crystal; symmetry; system; method; remark; result
GeSe₂ glass; -; reaction Se-Se + HCl → Se-Cl + H-Se of one molecule with one Se-Se bond, at one 2.4 Å bond picked for a low transition state, with the attacked Se bonded to 1 Ge and 1 Se, and the leaving Se to 1 Ge and 1 Se at an angle of 94° to the bond; transition-state theory on r2SCAN+rVV10; "not checked against measurements; a learned potential made the glass; may be several orders of magnitude too high; the highest of 2 saddles; rough, as the saddle's unstable mode wasn't resolved; no tunnelling or back reaction"; "intrinsic rate constant at 25 °C with the molecule in place at the bond (log10 of the value in s⁻¹) -7.5; log10(r/s⁻¹) for the per-bond rate r at 25 °C and an equilibrium gas pressure of 1 bar -17.7"
WNi4; I4/m; -; r2SCAN + Boltzmann transport; this method missed its lab check; "electron-phonon resistivity at 373 K along [100] 41.7 micro-ohm cm; ρc(373 K), phonon-limited 24.0 micro-ohm cm; average electrical resistivity over crystal directions at 373 K, phonon scattering only 33.5 micro-ohm cm"
AlCTa₂; P6₃/mmc; Si atom occupying a Ta lattice site; r²SCAN; -; "Si magnetic moment 0 Bohr magnetons; relaxation volume -4.0 Å^3; minimum Si-C distance 2.00 Å"
amorphous In-Ga oxide (In:Ga = 2:1); -; "In atom (bonded to 5 O and 1 H; to 6 O without the defect; 2.12 Å from the defect) at an O vacancy holding one H (charge +1; as H on metal; the missing O was bonded to 4 In; nearest metals In at 2.0 Å, In at 2.2 Å, In at 2.3 Å, In at 2.6 Å and In at 3.6 Å)"; r²SCAN; "not checked against measurements; a learned potential made the glass; without the cell's charged background, about 0.2 eV higher per unit of positive charge; with the core hole its sign may differ"; "initial-state contribution to the In 1s binding energy shift from the average over In atoms in the defect-free film 0.09 eV; In 1s BE shift (initial state only, same atom, defective minus pristine) 0.30 eV"
cubic Sc2O3; Ia-3; Pt on Sc's site, on the 24d site with 6 O neighbours at a mean 2.12 Å; HSE06; -; lowest value of q among the stable charge states -3 e
monoclinic HfO2; P21/c; S on O's site next to Ti on Hf's site, charge -1, spin 1/2, on the O site with 3 Hf at a mean 2.08 Å, about C1 symmetry, nucleus: S with 1 Ti at 2.31 Å and 2 Hf at 2.40 to 2.49 Å, part of the defect, 2.31 Å from the atom with the most spin; PBEsol on HSE06 geometries; -; "CQ(³³S) -4.79 MHz; spin density integrated over the atom's Voronoi cell 0.018 electrons"
HfAl₂O₅ glass; -; reaction Hf-O + H2 → Hf-H + H-O of one molecule with one Hf-O bond, at one 2.09 Å bond picked for a low transition state, with the attacked Hf bonded to 6 O, and the leaving O to 2 Al and 1 Hf at angles of 99° and 111° to the bond; transition-state theory on r2SCAN+rVV10; "not checked against measurements; a learned potential made the glass; other bonds change too; includes the molecule's move from another atom, where it may react more easily; rough, as the saddle's unstable mode wasn't resolved; the attacked bond doesn't fully break; no tunnelling or back reaction"; "log10(A/s⁻¹) at 25 °C (ZPE term included in A) 12.0; log10(A/s⁻¹) at 400 °C (ZPE term included in A) 12.1; log10(A/s⁻¹) at 900 °C (ZPE term included in A) 12.0"
cubic diamond (C); -; substitutional Pt atom, charge -1, spin 3/2, about Td symmetry, nucleus: C with 4 C at 1.54 Å, 4.62 Å from the atom with the most spin, mean of 4 alike; HSE06; -; "principal ¹³C hyperfine coupling constant of smallest magnitude 2.12 MHz; intermediate-magnitude principal value of the ¹³C hyperfine tensor 2.12 MHz; largest-magnitude principal value of the ¹³C hyperfine tensor 2.50 MHz; core-polarization correction to the ¹³C Fermi-contact hyperfine coupling 0.01 MHz"